First-principles data

With r²SCAN+rVV10, we obtain for the reaction [C2H3O]* + Ru(EtCp)2 → EtCp* + [C2H3O]Ru(EtCp)* (Ru(EtCp)2 = bis(ethylcyclopentadienyl)ruthenium) at a full inhibitor layer of acetic acid (bound by AcOH → C2H3O* + O* + ½ H2; 3.9 per nm²) on pristine Mo(110) (1.54 nm² cell) (remark: an unconfirmed saddle; its electronic state is in doubt) a Bader charge of the reacting Mo atom at the transition state of 0.64 e, a Bader charge of the reacting O atom at the transition state of -1.16 e and a Bader charge of the reacting Ru atom at the transition state of 0.35 e.